Simulation summary

formula & symmetry & case & functional & remark & result \\
\hline
hexagonal lanthanum oxide & P-3m1 & Cu$_\text{La}$ center & hybrid DFT (HSE06) & less sure for a partly filled d or f shell; r2SCAN misplaces the host's 4f levels; the host's gap may be too narrow; this method missed its lab check & triple donor level (2+/3+) above E$_{v}$ 0.85 eV; triple donor level (2+/3+) below E$_{c}$ 4.38 eV; double acceptor level (2−/−) above E$_{v}$ 2.48 eV; double acceptor level (2−/−) below E$_{c}$ 2.76 eV \\
Ag interstitial in a-InGaZnO$_{4}$ & - & averaged over cells with only the lowest-energy site of each counted & DD-PBE0 on r²SCAN geometries & not checked against measurements; a learned potential made the glass & double donor level (+/2+) above E$_{v}$ 1.33 eV \\